Computed values

We ran DFT (PBEsol) on Sr2PbZrO6 (space group Fm-3m) (at 7.5 GPa) (remark: doubtful) and found that its directional harmonic mean hole mass ⟨1/mh*⟩⁻¹ is 0.655 mₑ.
When AgLi4F5 (space group I4/mmm) is calculated with DFT (PBE), the directional harmonic mean hole mass ⟨1/mh*⟩⁻¹ is 0.995 mₑ.
We ran rSCAN on Sc2O2Te (space group I4/mmm) and found that its directional harmonic mean hole mass ⟨1/mh*⟩⁻¹ is 0.378 mₑ.
We ran DFT (PBE) on Ca2RbAsSe (space group I-4m2) and found that its directional harmonic mean hole mass ⟨1/mh*⟩⁻¹ is 1.337 mₑ, its single-crystal elastic constant C11 is 24.94 GPa, its single-crystal elastic constant C12 is 21.41 GPa, its single-crystal elastic constant C13 is 17.14 GPa and its single-crystal elastic constant C33 is 49.77 GPa.